Computed values

Within r2SCAN+D3(BJ), tetragonal BiOI ((001) in-plane biaxial strain of -0.8%) is found to have a strain energy of 1.447 meV/atom and an average in-plane normal stress (+ tensile, − compressive) of -1.123 GPa.
cubic Na2CuLaCl6 [Fm-3m, cubic] (under 2 GPa) was studied in PET-MAD-S 1.6 (machine-learned potential), where its volume per atom equals 27.0 Å3/atom.